DFT results

Crystal; Symmetry; Case; Theory; Remark; Result
hydroxylated α-Al2O3 (0001) facet with bridge-bonded OH at a surface concentration of 15.3/nm²; -; "surface O atom (bonded to 2 Al, and to Ga of the adsorbate; accepting an H bond from O; level with the adsorbate-free surface's top heavy atom) beside the adsorbed product of the step O-H* + GaMe3 → O-GaMe2* + CH4, surface concentration Γ = 0.73 nm⁻²"; PBEsol ΔSCF on r2SCAN+rVV10 geometries; "its lab check passed, but had no case like this; the product may have lower forms"; "O 1s core-electron binding energy (CEBE) from the adsorbate-free substrate's vacuum level on a scale anchored to one measured line 534.07 eV; O 1s chemical shift referenced to the substrate's own O 1s line -0.27 eV"
gas-phase reaction Ru(EtCp)2 + Si(NH2)4 → Ru(NHSi(NH2)3)(EtCp) + EtCpH; -; "second reactant: a molecular model of an amino group; surface modeled: silicon nitride; EtCpH: 1-ethylcyclopentadiene"; PBE0-D3(BJ)//ωB97X-D3(BJ); "not checked against measurements; the saddle lies below the separated products; another of the model's groups binds in the highest saddle, which may lie too low"; activation enthalpy ΔH‡ at 298 K for the singlet pathway from isolated reactants 176.9 kJ/mol
MoS2 monolayer with an H adatom density of 8.6 nm⁻²; -; simulation cell with a 1.40 nm² cross-section parallel to the surface; r2SCAN+rVV10; a rebuilt layer, which a real surface needn't reach; no. of broken back bonds (whole cell) 8
Σ51 (117)[1-10] symmetric tilt grain boundary in fluorite NiSi2; -; -; RPBE; "not checked against measurements; a lower structure may exist; may depend on the cell's size"; separation energy 1.85 J/m2
Ti2CN; #141; Cu_i, alloy with an ordered atomic arrangement; RPBE on r2SCAN geometries; not checked against measurements; solution energy of Cu relative to bulk Cu 6.47 eV
amorphous GaZnO_x (Ga/Zn = 1/5); -; "Zn atom (bonded to 4 O; 3.57 Å from the defect) at an O vacancy (charge +2; the missing O was bonded to 4 Zn; nearest metals Zn at 1.9 Å, Zn at 2.4 Å, Zn at 2.7 Å, Zn at 2.8 Å and Ga at 3.1 Å)"; r²SCAN; "not checked against measurements; a learned potential made the glass; includes a lasting rearrangement of the glass; without the cell's charged background, about 0.2 eV higher per unit of positive charge; with the core hole its sign may differ"; "Zn 1s binding energy shift in the initial-state approximation, relative to the Zn mean in the pristine film 0.31 eV; initial-state chemical shift of the Zn 1s XPS binding energy from the same atom's defect-free value 0.13 eV"
isolated Ni⁰–Pd⁰ atom pair; -; energetically most favorable electronic state identified; scalar-relativistic r2SCAN; -; "HOMO energy at 0.7 Å -4.71 eV; HOMO energy at 0.8 Å -4.78 eV; HOMO energy at 0.9 Å -4.70 eV; HOMO energy at 1 Å -4.46 eV; HOMO energy at 1.1 Å -4.26 eV; HOMO energy at 1.2 Å -3.94 eV"
wurtzite GaN; P63mc; Ba on Ga's site; DD-RSH-CAM; -; "nearest-neighbour Ba–N distance, charge state +1 2.37 Å; off-center distance of the Ba dopant, charge state +1 0.14 Å; nearest-neighbour Ba–N distance, charge state 0 2.32 Å; off-center distance of the Ba dopant, charge state 0 0.24 Å; nearest-neighbour Ba–N distance, charge state -1 2.38 Å; off-center distance of the Ba dopant, charge state -1 0.18 Å"
ZrSiO4; I41/amd; interstitial H next to interstitial H, in its lowest form at each charge; r²SCAN; "the pair may not be bound; not checked against measurements"; "lowest of the three principal elastic dipole components, charge +2, Fermi level pinned to the VBM (positive = lattice dilation) 4.0 eV; middle of the three eigenvalues of the elastic dipole P, charge state q = +2, Fermi level pinned at the VBM, P > 0 for expansion 6.2 eV; largest eigenvalue of the defect force-dipole tensor at charge +2, with the Fermi level at the valence band edge (positive when the defect expands the lattice) 7.0 eV"
gas-phase reaction MgEt2 + H2O → MgEt(OH) + C2H6; -; -; transition-state theory on r2SCAN-D4//PBE0-D3(BJ); "not checked against measurements; the reactants first form a complex; the barrier from the reactants' complex may be much higher; at the collision or kT/h limit"; "log10 of the effective first-order rate constant in s⁻¹ for 100 Pa of coreactant at 200 °C 7.0; log10 of the effective first-order rate constant in s⁻¹ for 100 Pa of coreactant at 300 °C 7.0"
gas-phase dissociative electron attachment e⁻ + SnEt2Cl → SnEtCl⁻ + C2H5; -; -; B2GP-PLYP-D3(BJ)//ωB97X-D3(BJ); not checked against measurements; thermochemical threshold at 0 K -0.02 eV
SiH3OC(CF3)(CHC(CF3)(O))_ad → hfac_ad + SiH3_ad at the rhodium (211) surface; -; hfac: hexafluoroacetylacetonate; rev-vdW-DF2; "not checked against measurements; a bond is so stretched that an adsorbate may be little more than its pieces"; surface reaction energy ΔE, each adsorbate in its own cell -1.61 eV
substitutional Ge on the Se site in freestanding 2H-MoSe2 monolayer; -; -; HSE06; such values missed their lab check; "(+1/0) thermodynamic transition level above the valence band edge -0.12 eV; (+1/0) thermodynamic transition level below the conduction band edge 2.09 eV; absolute (+1/0) transition level (vacuum level = 0) -5.84 eV; (0/-1) thermodynamic transition level above the valence band edge 1.00 eV; (0/-1) thermodynamic transition level below the conduction band edge 0.97 eV; absolute (0/-1) transition level (vacuum level = 0) -4.72 eV"
β-trisilicon tetranitride; #176; (Ge_Si–V_N) defect complex, N site with 3 Si ligands, mean bond length 1.74 Å, net spin moment 1 μB when the charge is -2 and 0 μB when it is -3, metastable geometry at charge -3; HISS; -; "configuration-coordinate difference ΔQ between the q = -2 and q = -3 equilibrium geometries 2.35 amu^½ Å; maximum ionic displacement between the -2 and -3 charge states 0.25 Å"
cubic yttrium(III) oxide; #206; Sc_Y, lattice site of multiplicity 8 and Wyckoff letter a, bonded to 6 O, bond lengths averaging 2.28 Å; r²SCAN; this charge state isn't settled; "nearest-neighbour Sc–O distance, charge state +1 2.07 Å; off-center distance of the Sc dopant, charge state +1 0.13 Å"
gas-phase electron–SiHFCl2 collision process yielding the SiFCl2⁺ fragment ion, a neutral H atom and 2 free electrons; -; -; B2GP-PLYP-D3(BJ)//ωB97X-D3(BJ); not checked against measurements; thermochemical threshold at 0 K 12.06 eV
gas-phase dissociation Al(NEt2)2 → Al(NEt2) + NEt2; -; -; B2GP-PLYP-D3(BJ)//ωB97X-D3(BJ); not checked against measurements; BDE(0 K) 1.99 eV
gas-phase reaction P(NMe2)2 → P(NMe2) + NMe2; -; -; ωB97M(2)//PBE0-D3(BJ); not checked against measurements; DH_298 (bond dissociation enthalpy) 269.5 kJ/mol
Fe-doped polar orthorhombic HfO2 (Pca2₁) with Fe on 18.8% of cation sites and charge-compensating vacancies on 4.69% of O sites; -; unstressed, a single quasi-random Hf26Fe6O61 supercell, uniform P reversal in which polar and spacer layers trade places; r²SCAN; "the same calculation in r2SCAN+rVV10 missed its lab check; an electronic state is unsure; real films switch at far lower fields"; "homogeneous-switching coercive field from the path's steepest slope, forward 7.9 MV/cm; intrinsic coercive field from max. dE/dP along the path, backward switching 5.7 MV/cm"
aluminium; #225; free-standing (111) nanofilm (thickness 0.69 nm), 3 atomic planes, ordered array of 7.3 N adatoms per nm² on the upper surface, at 300 K, current flow in the [1-21] direction; PBEsol on rescaled r2SCAN geometries; not checked against measurements; "width-normalised Sharvin conductance G_Sh/W 8.46 G₀/nm; area-specific ballistic conductance G_bal/A 0.942 ×10¹⁵ S/m²; ratio of ballistic conductance per cross-sectional area to that of the bulk 0.628; conductivity relative to bulk at the same constant relaxation time 0.383; fraction of the adsorbate-free film's ballistic conductance along the same lattice direction 0.744"
extra Ga atom in borosilicate glass with four B to 15 Si; -; +3 charge state, Fermi level at the middle of the gap, averaged over supercells using the most stable site in each; DD-PBE0 on r2SCAN geometries; "not checked against measurements; the glass is a bond-switching model"; E_sol (ref. free Ga atom) 2.96 eV
low-density amorphous InGaZnO4 (5.24 g/cm³); -; "O atom (bonded to 2 In and 1 Zn; 3.38 Å from the defect) at an O vacancy holding one H (charge +1; as H on metal; the missing O was bonded to 2 Ga and 1 Zn; nearest metals Ga at 1.8 Å, Ga at 1.9 Å, Zn at 2.6 Å, Zn at 3.0 Å and Zn at 3.2 Å)"; r²SCAN; "not checked against measurements; a learned potential made the glass; without the cell's charged background, about 0.2 eV higher per unit of positive charge; with the core hole its sign may differ"; "O 1s binding energy shift in the initial-state approximation, relative to the O mean in the pristine film -0.92 eV; initial-state chemical shift of the O 1s XPS binding energy from the same atom's defect-free value 0.09 eV"
clean ruthenium (0001) surface; -; "reaction Ta(NMe2)5 → C10H29N5Ta* + H* (by C-H scission; Ta(NMe2)5 = pentakis(dimethylamido)tantalum) at a full inhibitor layer of (dimethylamino)trimethylsilane (bound by SiMe3(NMe2) → SiC5H14N* + ½ H2; 1.9 per nm²), less one molecule per cell,, at a gas pressure of 10 Pa, in a 1.57 nm² simulation cell"; transition-state theory on rev-vdW-DF2//r2SCAN+rVV10; "not checked against measurements; assumes that the H is carried off; with estimated vibrations"; "log10 of net reaction events per site per second at 150 °C, disregarding competing reactions -0.4; log10 of net reaction events per site per second at 250 °C, disregarding competing reactions -1.5; log10 of net reaction events per site per second at 350 °C, disregarding competing reactions -2.2"
uncovered TiN(100) vs. amorphous Si3N4 functionalized with NH2 at 4.3/nm² and NH at 4.3/nm²; -; "initial uptake of tricarbonyl(trimethylenemethane)ruthenium after the inhibitor hexafluoroacetylacetone (enol) (100 Pa; a full layer wherever it stays), 10 Pa precursor partial pressure"; transition-state theory on optB88-vdW//r2SCAN+rVV10 (no better than guessing on published processes); "r2SCAN+rVV10 missed its lab check on sticking probabilities; first steps on ideal surfaces, not a film's selectivity; one patch of a glass that a learned potential made; the slab has a lower form; this approach missed its lab check on selectivity; uptake on Si3N4 may be too low; uptake on TiN(100) may be too low"; "log₁₀ of the uptake selectivity ratio, TiN(100) over Si3N4, at 150 °C -24.9; log₁₀ of the uptake selectivity ratio, TiN(100) over Si3N4, at 250 °C -20.6; log₁₀ of the uptake selectivity ratio, TiN(100) over Si3N4, at 350 °C -17.6"